First-principles data

DFT (LDA) gives B2NAs (space group P-6m2) (on the lattice of B2NP) (remark: doubtful: the gap is so narrow that the bands may be crossed or inverted) a computed energy band gap of 0.13 eV.
In experiments on unstrained Ga2O3 (α, corundum, R-3c), the band gap is 5.1 eV. HSE06@PBE predicts that alpha-Ga2O3 (ε_[0001] = +2.4%, uniaxial) has a computed energy band gap of 3.82 eV.
DFT-PBE gives Chevrel phase Mo6CaS8 a formation energy per atom of -0.90 eV atom⁻¹.
rSCAN gives monoclinic ordered Ge0.5Si1.5C3 (space group Cm, monoclinic) (biaxially strained by -2% in the (001) plane) an electronic density of states near the Fermi level (within about 0.2 eV) of 0.160 states/eV per atom.